DFT results

We ran MACE-MPA-0 (machine-learned potential) on Mn$_{2}$Ge [P$\bar{6}$2m, hexagonal] (remark: doubtful: it relaxed to a cell whose proportions differ from the given one's by over 8%) and found that its bulk modulus is 99 GPa. We ran HSE06 hybrid DFT on the (001) surface of Ti2Ge [I4/mmm] (21.4 Å film) (remark: doubtful: it includes the strain energy of another functional's geometry) and found that its surface energy is 1.7 J/m2. When Nb$_{5}$WGa$_{2}$ [P$\bar{4}$m2, tetragonal] is calculated with r2SCAN meta-GGA, the energy of formation is -0.2 eV/atom. We ran EAM (force field) on Ni$_{3}$Co [P6$_{3}$/mmc, hexagonal] and found that its volume is 11 Å³/atom. When LiLuTe$_{2}$ [P$\bar{3}$m1, trigonal] is calculated with GGA-PBEsol, the mean electron mass is 0.41 m_e. When the (010) surface of Ga5NPAs3 [Cm] (7.6 Å film) is calculated with GGA-PBEsol, the electron affinity is 3.9 eV. We ran GGA-PBEsol on MnNi$_{3}$ [I4/mmm, tetragonal] (remark: not the ground state; doubtful: two programs disagree under PBEsol) and found that its spin polarisation near the Fermi level is 20.27 %. We ran HSE06 hybrid DFT on a (001)-oriented film of HfCrP (≈8 Å thick, Hf → Zr substitution at the outermost Hf sites) and found that its density of states within about 0.2 eV of the Fermi level is 0.283 states/eV per atom. When Hf3Zr2S5Se5 [P3m1] is calculated with r²SCAN+D3(BJ), the lattice constant a is 3.699 Å and the lattice constant c is 30.13 Å. When Ag substituting for Mo in Ta2WMo [F-43m] (1 in 8) is calculated with SevenNet-0 (machine-learned potential), the substitution energy is 2.0 eV. We ran optB88-vdW on YAgSe2 [P-3m1] and found that its mean electron mass is 0.62 m_e. When LaRh$_{2}$O$_{6}$ [P$\bar{3}$1m, trigonal] is calculated with HSE06 hybrid DFT, the theoretical band gap is 0.0 eV. We ran GGA-PBEsol on the neutral V$_{\mathrm{B}}$ defect in YZrB$_{4}$ [P6/mmm, hexagonal] (24-site supercell, all Δμ = 0 relative to the elemental phases) and found that its defect formation energy is 3.5 eV. When Mg$_{2}$Zn$_{3}$S$_{4}$Se (010) [Imm2, orthorhombic] (7.8 Å thick layer) is calculated with HISS (remark: doubtful: it includes the strain energy of another functional's geometry), the surface energy is 0.5 J/m2. When the KLi2LuSb2 (11-20) surface [P-3m1] (11.5-Å-thick slab) is calculated with HSE06 hybrid DFT, the mean distance to the nearest neighbour is 2.876 Å, the distance between the film's outermost nuclei is 9.913 Å and the shortest distance between two atoms is 2.667 Å. When CoNiAl$_{2}$ [P4/mmm, tetragonal] is calculated with PBEsol+DMFT, the largest lasting moment of a d shell in the paramagnet is 0.275 μB, the largest instantaneous moment of a d shell is 1.327 μB and the mass enhancement of the quasiparticles is 1.428.